Simulation summary

| formula | case | method | remark | lasting ΔE: relaxed slab with Cl and whatever it lost, at rest, minus pristine slab and free Cl [eV] |
|---|---|---|---|---|
| chlorine-terminated silicon (100) in the 2×1 reconstruction (one Cl at each end of every dimer) | one impact of a neutral 5 eV Cl atom, straight down the normal, aimed 1.91 Å off the Si atom sitting 1.2 Å below the top and 0.14 Å off the Si atom sitting 2.5 Å below the top, slab at 0 K | r²SCAN | not checked against measurements; one trajectory, not a mean | -1.34 |